## Cu₃Ni (space group #65)
DFT-r2SCAN results
states at the Fermi level per eV per atom of its element (Ni 3d): 0.92
states at the Fermi level per eV per atom of its element (Cu 3d): 0.096

## Zn₂Mg₄Ca (space group #65)
DFT-r2SCAN results
states at the Fermi level per eV per atom of its element (Ca 3d): 0.63
states at the Fermi level per eV per atom of its element (Zn 3d): 0.005

## Al₃Ni₂CoHf₃ (space group #189)
DFT-r2SCAN results
states at the Fermi level per eV per atom of its element (Hf 5d): 0.62
states at the Fermi level per eV per atom of its element (Co 3d): 0.79
states at the Fermi level per eV per atom of its element (Ni 3d): 0.35
states at the Fermi level per eV per atom of its element (Al 3p): 0.35

## La2Si (space group C2/m)
DFT-r2SCAN results
states at the Fermi level per eV per atom of its element (La 5d): 0.35
states at the Fermi level per eV per atom of its element (La 4f): 0.031
states at the Fermi level per eV per atom of its element (Si 3p): 0.075